(100) tetragonal Ir4Ru5 surface in I4/mmm, 12.1 Å thick film by r2SCAN -> calculated band gap 0.00 eV
In4GaAs4Sb in Imm2, (010) surface, 8.6 Å film by HSE06 (remark: doubtful: it includes the strain energy of another functional's geometry) -> surface energy 0.49 J/m2
monoclinic Tl3SbAs2Te6 in C2/m by PBEsol (remark: doubtful: it relaxed to a cell whose proportions differ from the given one's by over 8%) -> formation energy -0.14 eV/atom
(100) tetragonal Cu2MgGeSe4 surface in I-42m, 11.4 Å thick film by HISS (remark: doubtful: it includes the strain energy of another functional's geometry) -> surface energy 0.80 J/m2
IrInO4 in P21/c, (001) surface, 10.5 Å film by r2SCAN+SOC -> density of states within about 0.2 eV of the Fermi level 0.309 states/eV per atom
(11-20) trigonal Pt3Ti2ZrSi3 surface in P3m1, 6.3 Å thick film by r2SCAN -> surface energy 2.21 J/m2
monoclinic ordered Hf0.8Zr0.2Se2 in C2/m by rev-vdW-DF2 -> volume 24.9 Å³/atom
Fe3B2 in P4/mbm, Mn substituting for Fe (4-fold site), 1 in 24 by r2SCAN -> lattice constant a 5.531 Å, lattice constant c 2.898 Å, mean distance from the doped site to its 4 nearest neighbours 2.220 Å, change in volume per atom 0.290 %
rhombohedral TaLi6KO6 in R-3m, V_Ta[0], periodic cell with 56 atoms by MS-PBEl -> net spin moment of the cell 5 μB, largest spin moment on one atom 0.616 μB
SnGeBi4Te8, Pb_Bi (site 2 of 2) in a sheet, 1 in every 8 substituted by PET-MAD-S 1.6+D3(BJ) (machine-learned potential) -> substitution energy -0.37 eV
Sc6MnGa5 in Immm by SG4 -> density of states within about 0.4 eV of the Fermi level 0.428 states/eV per atom
orthorhombic Sn8La2Mg in Cmmm, Sb_Sn (site 2 of 3), 1 in every 24 substituted by PBEsol -> density of states within about 0.4 eV of the Fermi level 0.543 states/eV per atom
cubic SnCoRuMn in F-43m, Co_Ru[0], periodic cell with 32 atoms by PBEsol+DMFT -> largest lasting moment of a d shell in the paramagnet 3.597 μB, largest instantaneous moment of a d shell 3.747 μB
hexagonal GeSb4Te7 in P-3m1, Pt_Ge, 1 in every 4 substituted by r2SCAN+rVV10 -> lattice constant a 4.258 Å, lattice constant c 23.95 Å, mean distance from the doped site to its 6 nearest neighbours 2.818 Å, change in volume per atom -1.579 %
triclinic OsSr3O6 in P-1, V_Sr[0] (5-fold site), 30-atom supercell, referenced to the pure elements by MACE-MPA-0 (machine-learned potential) (remark: doubtful: the cell, or its vacuum, may be too small for this result) -> formation energy 4.19 eV
monoclinic Cu2K4RaRb5Sb4 in Cm, long dopant–dopant distance by r2SCAN -> calculated widest gap near the Fermi level 1.279 eV, calculated gap between filled and empty levels 0.000 eV